According to r2SCAN, a sheet of WSe2 (-1.2% biaxial strain in its plane) has an ionization energy of 5.12 eV.